Formula  Space group  System  Functional  Remark  Result
an extra Cu atom in amorphous Y2Si2O7  -  charge +1, mean over cells  HSE06 on r2SCAN geometries  not checked against measurements; a learned potential made the glass  ΔE‡ for 10 Å migration from the lowest-energy site 1.54 eV
aqueous oxidation of the Si-H bond of Si(OH)-H on an edge of a ten-atom cage cut from silicon and capped with H, as on a (100) face (a cluster model of silicon) by H2O2  -  stepwise oxidative pathway, 1 M etchant, 3 added explicit waters  LC-ωPBE-D3(BJ)/SMD//B3LYP-D4  this method missed its lab check  maximum Gibbs energy rise from the reactants or any minimum to a later transition state at 25 °C 139.0 kJ/mol; decadic logarithm of the Eyring–Polanyi rate per bond in s⁻¹ at 25 °C with etchant at 1 mol dm⁻³ -11.6
pristine (-111) facet of m-HfO₂  -  C atom (in C2H5S; bonded to 2 H, C and S) of reacted EtSH (split into C2H5S (on Hf) and H (on O)), surface concentration Γ = 0.76 nm⁻²  r2SCAN+rVV10  other products may be lower  r(C-H) 1.09 Å; d_C-C 1.52 Å; r(C-S) 1.83 Å; height along the surface normal, measured from the adsorbate-free slab's topmost heavy atom 2.3 Å
one Y atom on a free-standing 1H-MoS₂ monolayer with a top-bottom S vacancy pair at the closest possible separation  -  -  r2SCAN+rVV10  not checked against measurements  activation energy for penetration of the sheet from the site where it lands 5.01 eV
one iron atom on an unsupported 1T-HfS₂ monolayer with two sulfur vacancies, one on each side, at the closest possible distance  -  -  RPBE on r2SCAN+rVV10 geometries  the same calculation in r2SCAN+rVV10 missed its lab check  Eb at the lowest-energy site, relative to the free atom (positive = bound) 3.63 eV; energy at the top of the pass-through barrier, relative to the atom far from the sheet -1.96 eV; most favourable site energy, adatom on the perfect sheet taken as zero -0.42 eV; ETS for penetration vs. adatom on the pristine sheet 1.25 eV
Si₄₄N₆₂H₂₆ model of a-SiN:H with 20% hydrogen content  -  reaction Si-H + CH3OH → Si-OCH3 + H2 of one molecule with one Si-H bond, at one 1.47 Å bond picked as typical, with the attacked Si bonded to H at 1.47, N at 1.69, N at 1.70 and N at 1.71 Å, and the leaving H to 1 Si, at the transition state  r2SCAN+rVV10  the glass is a bond-switching model  wavenumber of the imaginary mode with the remaining glass immobilised 1062 1/cm; distance between the attacked Si and the leaving H 1.66 Å; distance of the molecule's oxygen atom from the attacked silicon atom 1.95 Å; separation between the incoming molecule's O and the transferred H 1.28 Å; distance of the transferred hydrogen atom from the leaving hydrogen atom 0.96 Å
CaPtSi  P2₁3, #198  r2SCAN lattice parameters and atomic positions  DFT (r2SCAN)  -  ρ₀λ product (constant mean free path approximation) 37.3 ×10⁻¹⁶ Ω m²
a-SiOₓ (x = 1.75, Si₄₀O₇₀ model)  -  reaction Si-Si + HF → Si-F + H-Si of one molecule with one Si-Si bond, at one 2.29 Å bond picked for a low transition state, with the attacked Si bonded to 3 O and 1 Si, and the leaving Si to 3 O and 1 Si at angles of 100°, 109° and 120° to the bond, in the product  r2SCAN+rVV10  the glass is a bond-switching model  Bader atomic charge Q of the attacked silicon centre 3.28 e; QTAIM charge of the leaving Si atom 3.13 e; Bader charge of the fluorine from the molecule -0.86 e; Bader effective charge of the H atom that undergoes transfer -0.67 e
amorphous InGaZnO4 of low density (4.75 g/cm³)  -  O atom (neighbours Ga at 1.84 Å (which has 4 O), Zn at 1.94 Å (4 O), In at 2.14 Å (5 O)), defect-free, quenched sample 1, 1 eV broadening, energy scale calibrated to ZnO's measured peak  r2SCAN with half a core hole  not checked against measurements; a learned potential made the glass  O K-edge σ_abs at peak 1 of 5 0.96 Mb; O K-edge XAS peak cross-section (peak 2 of 5) 1.09 Mb; oxygen K-edge X-ray absorption cross section at peak 3 of 5 0.84 Mb; photoabsorption cross-section σ at O K-edge peak 4 of 5 0.50 Mb; photoabsorption cross-section σ at O K-edge peak 5 of 5 0.60 Mb
amorphous Al₂O₃ with 7.2×10¹⁴ OH/cm²  -  reaction O-H* + Ru(EtCp)2 → O-Ru(EtCp)* + EtCpH (Ru(EtCp)2 = bis(ethylcyclopentadienyl)ruthenium) at a full inhibitor layer of acetic acid (bound by AcOH + OH* → C2H3O2* + H2O; 5.4 per nm²), less one molecule per cell,, in-plane cell area 1.11 nm²  r2SCAN+rVV10  not checked against measurements; from a constrained structure, not a true saddle; one patch of a glass that a learned potential made; the reference layer relaxed to a lower form; the slab has a lower form  apparent activation energy relative to the separated reactants 1.72 eV; ETS − EIS, with the adsorbed state as initial state (IS) 2.57 eV; inhibitor-induced shift in transition-state energy (inhibited minus uninhibited surface, each at its best site) 0.85 eV
zinc-blende InP  F-43m  interstitial Ta  DD-RSH-CAM  a lower state may be missing; a charge may not be stable; this method missed its lab check on levels  zero-phonon energy for electron capture at a centre of charge +3 0.79 eV
cluster of 6 Ni atoms on the bare AlN(10-10) surface  -  most favorable adsorption geometry found, cluster unreacted with the surface  HSE06+D3(BJ)//r2SCAN+rVV10  the same calculation in r2SCAN+rVV10 missed its lab check; the program warned about an electronic state  cluster binding energy per atom vs. separated adatoms on the surface (positive = bound) 0.67 eV; binding energy per atom relative to free atoms (positive = bound) 3.15 eV; fragmentation energy into adsorbed clusters of 4 and 2 atoms 0.79 eV
vacant O site near the boundary between non-crystalline HfO₂ and non-crystalline In₃GaZn₂O₈  -  6.3 Å into the amorphous In3GaZn2O8 from interface 2, total charge 0, reaction: the O vacancy + H2 → 2 H on its cations  hybrid DFT (HSE06)  one path at one site in one model; may include a change elsewhere in the stack; not checked against measurements  barrier for the forward reaction 0.72 eV; Ea,rev 1.08 eV; reaction energy (negative = exothermic) -0.36 eV
Q³ α-cristobalite SiO₂(101) surface (4.9 SiOH nm⁻²)  -  band of the Si-O stretch of OH bonded to Si (mixed with the motion of the slab's own bonds; the lower in wavenumber of 2 such; one mode per cell) at the reacting site before the step O-Hf(C5H5)(NMe2)2* → O-HfH(C5H5)(NMe2)* + MeN=CH2 (earlier: HfCp(NMe2)3 binds at O-H and loses NMe2 as HNMe2), 1.6 nm² per periodic cell  r2SCAN+rVV10  such values missed their lab check in r2SCAN+rVV10  wave number (harmonic) 907 1/cm; harmonic frequency with H replaced by D 906 1/cm
HfZrO₄  Cmmm, #65  Mg interstitial, at the chemical-potential limit giving the lowest formation energy, Δμ(Mg) = -0.53 eV (elemental reference)  r2SCAN with HSE06 band edges  a lower state may be missing; the host itself is unstable; the chemical potentials are unsure; not checked against measurements  formation energy (charge +2, Fermi level at VBM) -6.73 eV; defect formation energy with EF halfway between the VBM and CBM -1.43 eV
adsorbate-free TiN(100) paired with non-crystalline Al₂O₃ bearing 7.2 OH per square nanometre  -  initial uptake of bis(tert-butylimido)bis(dimethylamido)molybdenum after the inhibitor 3-hexyne (100 Pa; a layer with a one-molecule gap in each cell wherever it stays), precursor pressure of 10 Pa  transition-state theory on r2SCAN+rVV10 (no better than guessing on published processes)  this method missed its lab check on sticking probabilities; first steps on ideal surfaces, not a film's selectivity; one patch of a glass that a learned potential made; the limits are for a further step that takes 1 s or no time; the slab has a lower form; this approach missed its lab check on selectivity; uptake on TiN(100) is rough  lower limit of log10 of the uptake rate on TiN(100) over that on Al₂O₃ at 150 °C -18.6; lower limit of log10 of the uptake rate on TiN(100) over that on Al₂O₃ at 250 °C -19.4; lower limit of log10 of the uptake rate on TiN(100) over that on Al₂O₃ at 350 °C -19.4; upper limit of the base-10 logarithm of the uptake rate on TiN(100) relative to Al₂O₃ at 150 °C -16.3; upper limit of the base-10 logarithm of the uptake rate on TiN(100) relative to Al₂O₃ at 250 °C -15.4; upper limit of the base-10 logarithm of the uptake rate on TiN(100) relative to Al₂O₃ at 350 °C -14.1
a-In-Zn-O (cation ratio In:Zn = 2:1)  -  O atom (bonded to 3 In; 2.74 Å from the defect) at an O vacancy holding one H (charge +1; as H on metal; the missing O was bonded to 3 In; nearest metals In at 1.8 Å, In at 2.1 Å, In at 3.5 Å, In at 3.6 Å and In at 3.6 Å)  LAK on r2SCAN geometries  such values missed their lab check; a learned potential made the glass; includes a lasting rearrangement of the glass  ¹⁷O NMR quadrupolar coupling parameter C_Q 4.89 MHz
reaction MoCp(CO)2(NO)* + O* → MoCp(CO)(NO)* + CO2* on Mo(321)  -  -  optB88-vdW//rev-vdW-DF2  the same calculation in rev-vdW-DF2 missed its lab check; only an estimate, as no saddle converged; further bonds break past the saddle  E_act vs. separately adsorbed reactants 2.49 eV
amorphous InGaZnO_x (In/Ga/Zn molar ratio 4/1/1)  -  In atom (neighbours O at 2.08, 2.11, 2.12, 2.16 and 2.18 Å; nearest metal In at 3.09 Å; 2.73 Å from the defect) at interstitial H (charge 0; as H on metal; nearest metals Zn at 1.7 Å, In at 2.7 Å, In at 2.7 Å, In at 2.8 Å and In at 3.0 Å)  HSE06 on r2SCAN geometries  a learned potential made the glass; this form is never the stable one in HSE06  s-like net spin within the atom's PAW radius -0.002 electrons; p component of the local spin magnetization in the PAW sphere -0.002 electrons; d contribution to the atomic spin moment inside the PAW sphere 0.000 electrons
bare Ir(111)  -  C atom (in C14H17Ru; bonded to 2 H and 2 C; one of 2 alike) of the adsorbed product of the step Ru(EtCp)2 → C14H17Ru* + H* (Ru(EtCp)2 dissociates at a C-H bond of an ethyl's CH3), coverage 0.98 per nm²  PBEsol ΔSCF on r2SCAN+rVV10 geometries  its lab check passed, but had no case like this; the product may have lower forms  Fermi-referenced C 1s XPS binding energy calibrated to a single measured peak 284.40 eV
gas-phase DEA pathway from GaH₂(NiPr₂) to the fragment anion NiPr₂⁻ and its neutral counterpart GaH₂  -  -  r2SCAN-D4//ωB97X-D3(BJ)  not checked against measurements  thermochemical threshold at 0 K 2.49 eV
Ru  P6₃/mmc, #194  vacancy-trapped nitrogen  RPBE on rescaled r2SCAN geometries  not checked against measurements  base-10 logarithm of the number of vacancies per host atom needed to bind half of the nitrogen atoms at 100 °C -16.3; base-10 logarithm of the number of vacancies per host atom needed to bind half of the nitrogen atoms at 400 °C -9.2; base-10 logarithm of the number of vacancies per host atom needed to bind half of the nitrogen atoms at 800 °C -5.9
BC/Rh(111)  -  -  r2SCAN+rVV10//rev-vdW-DF2  the same calculation in rev-vdW-DF2 missed its lab check; the slab's lower magnetic state isn't used  ΔEf (vs. BH₃(g), CH₄(g), H₂(g)) 0.38 eV
surface decomposition of CH₂OH* to CHOH* + H* on the Si termination of Mo₃Si(110)  -  -  rev-vdW-DF2  not checked against measurements  reaction energy relative to isolated adsorbed species, without coadsorbate interactions 0.51 eV